DFT results

formula  system  theory  remark  transition level above valence band of In0.5Ga0.5As (+1/-1) [eV]
single In vacancy near where Al$_2$O$_3$ meets the As-terminated (001) face of In$_{0.5}$Ga$_{0.5}$As  8.4 Å deep in In$_{0.5}$Ga$_{0.5}$As at the lower interface 2, As-terminated In$_{0.5}$Ga$_{0.5}$As(001)/Al$_2$O$_3$, 4 As neighbours  HSE06  one site in one model; a metastable level; the defect moves or rebonds away from this site; not converged with the cell's size; a broken-symmetry spin state; this method missed its lab check  0.46